At the r2SCAN+D3(BJ) level, the Pd8InAl2(100) surface (C2/m, no. 12) (12.9 Å thin film) shows a vacuum work function of 4.44 eV.
At the PBEsol level, the W5RuPt4(101) surface (P4/mmm, no. 123) (10.8 Å thin film) shows a vacuum work function of 4.97 eV.
According to HSE06, the HfO2(101) surface (P4_2/nmc, no. 137) (11.7 Å thin film) has a surface energy γ of 1.21 J/m².
At the HSE06 level, a neutral C interstitial defect in Ti10PdSb5 (C2, no. 5) (32-atom simulation cell) shows a density of states within about 0.4 eV of the Fermi energy of 0.546 states/eV per atom.
According to PBEsol, a neutral Te-on-Ge antisite in La4GePTe2 (P2/m) (32-atom cell, from the pure elements) has a defect formation enthalpy ΔHf of -1.44 eV.
At the HSE06 level, the Rb2PdH2(001) surface (I4/mmm, no. 139) (6.3 Å thin film) shows a CBM depth below vacuum of 0.56 eV.
According to r2SCAN, a Zn-for-Al substitution (next to 6 Al, 3 Ta and 3 Zr) in Zr3Ta3Al2C4 (P3m1, no. 156) (1-in-6 replacement) has a density of states within about 0.4 eV of the Fermi energy of 0.321 states/eV per atom.
According to r2SCAN, a Rb-for-Ba substitution in Li2BaCaP2 (P-3m1, no. 164) (1-in-4 replacement) has a substitution energy of 2.36 eV.